Calculated properties

Y3Al5O12(110) grown on CuInS2(101) by r2SCAN+rVV10 with HSE06 band edges -> valence band lineup (Y3Al5O12 measured from CuInS2) -2.69 eV, conduction band lineup (Y3Al5O12 measured from CuInS2) 2.37 eV
I-43d Sc4C3(110) on F-43m SiC(110) by r2SCAN+rVV10 with HSE06 band edges -> valence band lineup (Sc4C3 measured from SiC) 1.28 eV, conduction band lineup (Sc4C3 measured from SiC) 0.0204 eV
TiO2(100) (P42/mnm) grown on MgTa2O6(100) by r2SCAN+rVV10 with HSE06 band edges -> valence band lineup (TiO2 measured from MgTa2O6) 0.283 eV, conduction band lineup (TiO2 measured from MgTa2O6) -0.786 eV
CsF(110) grown on CuInSe2(110) by r2SCAN+rVV10 with HSE06 band edges -> valence band lineup (CsF measured from CuInSe2) -3.40 eV, conduction band lineup (CsF measured from CuInSe2) 3.20 eV